formula & space group & system & functional & remark & principal component of A(¹⁴N) with the smallest absolute value [MHz] & ¹⁴N principal hyperfine coupling constant (middle by magnitude) [MHz] & A(¹⁴N) principal value (largest in magnitude) [MHz] & core spin-polarisation contribution to the ¹⁴N Fermi contact term [MHz] \\
\hline
β-trisilicon tetranitride & - & magnesium–silicon defect pair (Mg_Si–Si_N), charge -2, spin 1/2, on the N site with 3 Si at a mean 1.74 Å, about Cs symmetry, nucleus: N with 3 Si at 1.69 to 1.78 Å, 2.83 Å from the atom with the most spin, mean of 2 alike & HSE06 & - & 20.5 & 20.8 & 29.2 & -2.31 \\
wurtzite gallium mononitride & P63mc & cadmium–fluorine defect pair (Cd_Ga–F_N), charge 0, spin 1/2, about C1 symmetry, nucleus: N with 4 Ga at 1.93 to 1.95 Å, 1.94 Å from the atom with the most spin, the higher in isotropic coupling's size of 2 such & HSE06 & this charge is never the stable one & 31.2 & 31.5 & 41.6 & -2.82 \\
wurtzite aluminium nitride & P63mc & beryllium–yttrium defect pair (Be_Al–Y_Al), charge 0, spin 1/2, about C1 symmetry, nucleus: N with 1 Be at 1.79 Å and 3 Al at 1.88 to 1.89 Å, 2.61 Å from the atom with the most spin & HSE06 & - & 9.20 & 9.23 & 33.7 & -7.93 \\
zincblende boron nitride & - & manganese on the boron site (Mn_B), charge +1, spin 1/2, about D2d symmetry, nucleus: N with 3 B at 1.55 to 1.57 Å and 1 Mn at 1.75 Å, 1.75 Å from the atom with the most spin, mean of 4 alike & HSE06 & - & -1.47 & -4.42 & -8.12 & 1.65 \\
polar orthorhombic hafnium(IV) oxide & Pca21 & nitrogen–scandium defect pair (N_O–Sc_Hf), charge +1, spin 1/2, on the O site with 3 Hf at a mean 2.10 Å, about C1 symmetry, nucleus: N with 1 O at 1.39 Å, 1 Sc at 2.08 Å and 1 Hf at 2.19 Å, part of the defect and with the most spin & HSE06 & the electron may be partly the host's own & -9.30 & -11.7 & 109 & -39.9 \\
wurtzite zinc monoxide & P63mc & gallium–nitrogen defect pair (Ga_Zn–N_O), charge +1, spin 1/2, about Cs symmetry, nucleus: N with 1 Ga at 1.89 Å and 3 Zn at 1.99 to 2.15 Å, part of the defect and with the most spin & HSE06 & - & -11.7 & -12.1 & 86.2 & -33.5 \\
periclase (magnesium monoxide) & - & nitrogen–sodium defect pair (N_O–Na_Mg), charge +1, spin 1/2, about Cs symmetry, nucleus: N with 1 O at 1.46 Å, 4 Mg at 1.96 to 2.38 Å and 1 Na at 2.70 Å, part of the defect and with the most spin & HSE06 & this charge is never the stable one & -16.3 & -16.9 & 98.9 & -37.9 \\